At the r2SCAN meta-GGA level, Ta3S2 in P2/c shows a net magnetization of 0.00 μB/atom.
At the r2SCAN meta-GGA level, Pt2AcSi2 (31-3) in C2/m shows a surface energy γ of 1.19 J/m^2.
At the r2SCAN meta-GGA level, LaMo2As2 in Immm shows a net magnetization of 0.00 μB/atom.
According to DFT (PBE), CrB-type zirconium monosilicide has a ΔHf of -0.95 eV/atom. In experiments on ZrSi (FeB type, Pnma), the formation enthalpy is -37 kcal/mol (298 K).
At the r2SCAN+rVV10 level, NbPSe in Immm shows a ρ_calc of 6.44 g/cc, an energy above the convex hull of competing phases of 40 meV per atom, an E_coh per atom of 5.20 eV/atom and a density of states at the Fermi level of 0.36 per eV per atom.
At the r2SCAN+rVV10 level, Al2Pt2CaLi in P-3m1 shows a mean atomic volume of 17.9 Å3/atom.
According to HSE06 hybrid DFT, mixed F/Cl-terminated 3C-SiC(111) (Si face, F:Cl = 2:1, ε = +2.5%) has an ionization potential of 8.14 eV.
At the LDA level, the Al electrode on GaP(110) with a spacer of MgS 2 planes thick shows an electron Schottky barrier of 1.95 eV, a log₁₀(midgap DOS) of 12.95 per eV and cm² and an interfacial work of separation of 1.47 J/m^2.
According to r2SCAN meta-GGA, barium metatantalate (BaTa2O6) in Fm-3m has a ρ_calc of 7.78 g/cc, an energy above the convex hull of competing phases of 76 meV per atom and an E_coh per atom of 7.06 eV/atom. Measurements on BaTa2O6 (hexagonal, P6/mmm) find a density of 7.65 g/cm³ (experimental density).
According to r2SCAN meta-GGA, Co2Ni4Zn3 in P2/m has a net magnetization of 0.00 μB/atom.
At the r2SCAN meta-GGA level, H_i in Mo2TiB4 in Immm shows a H binding energy (one added atom) of -1.34 eV, a volume occupied by a single inserted H atom of 2.7 Å^3 and a change in total magnetic moment of the cell on adding one H atom of 0.00 Bohr magnetons.
According to PBE barriers and bonds in kinetic Monte Carlo, Ag on Ag(100) at −2% strain, at 260 K and 0.5 ML/s has a log10 of the number of islands per cm² of 12.71 and a bare area fraction of the seed at θ = 1 ML of 15.6 %.